Simulation summary

compound & case & method & remark & Fermi energy relative to the Si VBM at which charge states +2 and +1 are equally stable [eV] & distance of the (+2/+1) trap level below E$_{C}$ of Si [eV] \\
\hline
SiO$_{2}$/Si(111) interface with a nearby oxygen vacancy & 2-coordinated site (all Si) in amorphous SiO$_{2}$, 2.5 Å away from interface 2 & hybrid DFT (HSE06) & one site in one model; a metastable level; the carrier is trapped on other atoms nearby; its rebonding leaves an atom further out short of a bond; the defect moves or rebonds away from this site; this method missed its lab check & 0.48 & 0.65 \\